Computed values

BiInS2 (No. 166) (+0.8% biaxial strain parallel to (0001)) was studied in r²SCAN, where its density of states within about 0.2 eV of the Fermi energy equals 0.136 states/eV per atom, its strain energy Es equals 1.161 meV/atom and its average in-plane normal stress (+ tensile, − compressive) equals 0.942 GPa.
Within MS-PBEl, Pt2SnY (No. 194) (under uniaxial strain of +3% in the [1-100] direction) is found to have a density of states within about 0.2 eV of the Fermi energy of 0.449 states/eV per atom.
Cd6Cu (R-3) (on the lattice of Ag6Cu) was studied in HSE06, where its density of states within about 0.2 eV of the Fermi energy equals 0.265 states/eV per atom.
As2Cu2Hf2PbSi (No. 115) was studied in HISS, where its density of states within about 0.2 eV of the Fermi energy equals 0.079 states/eV per atom.
Within r2SCAN+SOC, ReSSe3Sn (No. 6) is found to have a density of states within about 0.2 eV of the Fermi energy of 0.459 states/eV per atom, a maximum spin magnetic moment on a single atom of 1.477 μ_B and a largest orbital moment magnitude on any atom of 0.030 μ_B.
TaU2 (No. 191) was studied in MS1, where its density of states within about 0.2 eV of the Fermi energy equals 1.409 states/eV per atom and its mean Fermi velocity ⟨vF⟩ equals 2.257 10⁵ m/s.
CaSr4Zn (No. 123) (-1.2% biaxial strain parallel to (001)) was studied in PBEsol+D3(BJ), where its density of states within about 0.2 eV of the Fermi energy equals 1.171 states/eV per atom.
Ge2La4SSe (No. 65) (pressure: 0.5 GPa) was studied in AM05, where its density of states within about 0.2 eV of the Fermi energy equals 0.299 states/eV per atom.
Au6CoIn2 (No. 12) was studied in PBEsol, where its density of states within about 0.2 eV of the Fermi energy equals 0.670 states/eV per atom, its spin polarization around the Fermi energy equals -47.65 % and its maximum spin magnetic moment on a single atom equals 1.384 μ_B.
Within r²SCAN, CHfSiTa (No. 160) is found to have a density of states within about 0.2 eV of the Fermi energy of 0.612 states/eV per atom and a mean Fermi velocity ⟨vF⟩ of 4.185 10⁵ m/s.
Ag (+0.75% biaxial strain parallel to (111)) was studied in PBEsol+D3(BJ), where its density of states within about 0.2 eV of the Fermi energy equals 0.256 states/eV per atom and its mean Fermi velocity ⟨vF⟩ equals 14.35 10⁵ m/s.
Within BEEF-vdW, Hf2La4O (No. 139) is found to have a density of states within about 0.2 eV of the Fermi energy of 1.210 states/eV per atom.
Ca2Pd2Zn (Immm) (+5.4% shear strain between [010] and [100]) was studied in HSE12, where its density of states within about 0.2 eV of the Fermi energy equals 0.308 states/eV per atom, its strain energy Es equals 7.165 meV/atom and its shear stress σs equals 1.929 GPa.
Zn3Al4Ga (R-3m) (+1.2% shear strain between [1-100] and [11-20]) was studied in r²SCAN, where its density of states within about 0.2 eV of the Fermi energy equals 0.330 states/eV per atom, its strain energy Es equals 0.111 meV/atom and its shear stress σs equals 0.226 GPa.
Within PBEsol, BGa2InSb4 (No. 160) is found to have a density of states within about 0.2 eV of the Fermi energy of 0.090 states/eV per atom.
Br4KOOs (No. 12) (under uniaxial strain of -0.8% in the [001] direction) was studied in rev-vdW-DF2, where its density of states within about 0.2 eV of the Fermi energy equals 0.933 states/eV per atom.
Within r²SCAN, Pd3Se5Te (No. 146) is found to have a density of states within about 0.2 eV of the Fermi energy of 0.383 states/eV per atom.
Within OFR2, Cu2Ni5V (No. 139) (+2.4% biaxial strain parallel to (001)) is found to have a density of states within about 0.2 eV of the Fermi energy of 0.657 states/eV per atom.
InMnNiPt (No. 216) (pressure: 4 GPa) was studied in LDA, where its density of states within about 0.2 eV of the Fermi energy equals 0.601 states/eV per atom, its mean Fermi velocity ⟨vF⟩ equals 5.136 10⁵ m/s, its spin polarization around the Fermi energy equals -27.94 % and its maximum spin magnetic moment on a single atom equals 3.427 μ_B.
PSbSc2 (No. 194) (at the lattice parameters of Sc2PBi) was studied in LDA, where its density of states within about 0.2 eV of the Fermi energy equals 0.393 states/eV per atom.
Within PBEsol, BaGe2PbRh (No. 107) is found to have a density of states within about 0.2 eV of the Fermi energy of 0.370 states/eV per atom, a G_Hill of 37.09 GPa, a VRH-averaged elastic modulus E of 96.12 GPa, an elastic stiffness coefficient c11 of 139.5 GPa, an elastic stiffness coefficient c12 of 44.77 GPa and an elastic stiffness coefficient c13 of 52.79 GPa.
Nb (-0.8% biaxial strain parallel to (110)) was studied in rev-vdW-DF2, where its density of states within about 0.2 eV of the Fermi energy equals 1.576 states/eV per atom, its mean Fermi velocity ⟨vF⟩ equals 5.436 10⁵ m/s, its strain energy Es equals 1.215 meV/atom and its average in-plane normal stress (+ tensile, − compressive) equals -1.325 GPa.
C2Si2TaTi3 (No. 25) (pressure: 3 GPa) was studied in r²SCAN (remark: doubtful: the average over energy may be far from the value at the Fermi level itself, and can even change the other way), where its density of states within about 0.2 eV of the Fermi energy equals 0.498 states/eV per atom.
USbAs (P4/nmm) was studied in r²SCAN, where its density of states within about 0.2 eV of the Fermi energy equals 1.042 states/eV per atom, its spin polarization around the Fermi energy equals 58.82 % and its maximum spin magnetic moment on a single atom equals 1.961 μ_B.